DFT results

- Cu2ZnSi0.375Ge0.625S4 [Pmn2_1], random solid solution: DFT-HSE06 separation between the VBM and the conduction-band edge close to wave vector (0, 0, 0.4) 2.30 eV, separation between the VBM and the conduction-band edge close to wave vector (0, 0.5, 0.34) 2.42 eV
- PtSe1.486S0.514 [P-3m1], random solid solution: DFT-HSE06 separation between the VBM and the conduction-band edge close to wave vector (0.28, 0.33, 0.05) 0.57 eV, separation between the VBM and the conduction-band edge close to wave vector (0.11, 0.17, 0.45) 0.65 eV